O diffusion along the Rh(111)/β-Si3N4(0001) coincidence interface, 25:3 heterointerface supercell, azimuthal angle 30°, misfit strain of 2% and 2% accommodated in Si3N4 by PBEsol (remark: the same calculation in r2SCAN missed its lab check; an idealized interface; metastable, as the host can rebuild around the defect) → ΔE(O_i) relative to the most stable O state there 0.19 eV
O diffusion along the coincidence interface of Cu(111) with Ru(0001), matched at 13:12 surface cells, rotated by 16.1°, Ru strained by -2.7% and -2.7% by RPBE (remark: the same calculation in r2SCAN missed its lab check; an idealized interface) → ΔE(O_i) relative to the most stable O state there 0.00 eV